Calculated properties

## Se vacancy with added H near the interface of amorphous HfO2 on monolayer WSe2, z = 1.6 Å into the WSe2 monolayer, with z = 0 at interface 1
HISS results
remark: one site in one model; the passivant doesn't stay bonded at the defect; its depth differs with its charge; the same calculation in HSE06 missed its lab check
transition level above valence band of monolayer WSe2 (+1/0): 0.61 eV